First-principles data

## H4SnP2F2 in C2/m, no. 12, ε_biax = -3% in the (001) plane, all other strains zero
r²SCAN+D3(BJ) results
mean nearest-neighbour (NN) spacing: 1.584 Å
min. H–1NN distance: 1.402 Å
d_max from H to its first coordination shell: 1.411 Å